| formula | case | functional | remark | initial-state O 1s binding-energy shift (relative to its element's mean in the defect-free film) [eV] | initial-state O 1s binding-energy shift (relative to the same atom without the defect) [eV] |
|---|---|---|---|---|---|
| amorphous In-Zn mixed oxide with a molar In-to-Zn ratio of 5:1 | O atom (bonded to 4 In; 3.92 Å from the defect) at an O vacancy holding two H (charge +2; as one H on metal and a hydroxyl; the missing O was bonded to 2 In and 1 Zn; nearest metals Zn at 1.9 Å, In at 2.3 Å, In at 2.5 Å, Zn at 2.7 Å and In at 3.4 Å) | r2SCAN meta-GGA | not checked against measurements; a learned potential made the glass; without the cell's charged background, about 0.2 eV higher per unit of positive charge; with the core hole its sign may differ | 0.00 | -0.05 |